Simulation summary

BaLi$_{2}$GeS$_{4}$ (space group P$\bar{4}$2c, no. 112) by LDA => theoretical E$_{g}$ 1.14 eV [measured: BaLi2GeS4 (tetragonal, I-42m): band gap 3.66 eV]
lithium niobite (LiNbO$_{2}$), uniaxially strained by -3% along [1$\bar{1}$00] by B3PW91 => theoretical E$_{g}$ 2.65 eV
CsICl$_{6}$ (space group R$\bar{3}$, no. 148), -4.5% biaxial strain parallel to (0001), zero out-of-plane strain by DD-RSH-CAM => theoretical E$_{g}$^dir 4.315 eV, median energy of optical excitations 6.834 eV
U$_{4}$B$_{3}$C$_{5}$ (space group Pmm2, no. 25), uniaxially strained by +1.2% along [100] by GGA-PBEsol => electronic density of states near the Fermi level (within about 0.4 eV) 1.115 states/eV per atom, energy difference ΔE with respect to the unstrained lattice 1.357 meV atom⁻¹, applied uniaxial stress (σ > 0 for tension) 2.932 GPa
CdGa$_{2}$Te$_{4}$ (space group P$\bar{4}$2m, no. 111) by HSE06 => theoretical E$_{g}$ 1.36 eV
3R-TaS$_{2}$, (0001) biaxial strain, ε = +0.5% by r2SCAN+D3(BJ) => lattice parameter a 3.338 Å, c lattice constant 18.29 Å, theoretical density 6.921 g cm⁻³, average nearest-neighbor distance ⟨d$_{NN}$⟩ 2.471 Å, d$_{min}$(S–first shell) 2.470 Å, maximum first-shell S–neighbour separation r$_{max}$ 2.472 Å [measured: unstrained TaS2 (3R, R3m): a = 3.32, c = 17.9 Å; unstrained TaS2 (phase not stated): density 6.86 g/cm³]
RuZr2N (space group Immm) by GGA-PBEsol => ΔE$_{f}$ -0.71 eV per atom
Zr$_{2}$W$_{2}$N$_{3}$ (space group C2/m, no. 12), uniaxially strained by +1.6% along [100] by HSE06 => volume per atom 12.3 Å³ per atom